Calculated properties

formula & space group & method & density ρ [g/cm³] & ⟨d_NN⟩ [angstrom] & cell parameter a [angstrom] & lattice constant c [angstrom] & mean bond length between the Zn site and its 4 nearest neighbours [angstrom] \\
\hline
BaZn2MgSi2O8 & P-3, No. 147 & HSE06 & 4.836 & 1.801 & 5.149 & 7.127 & 1.974 \\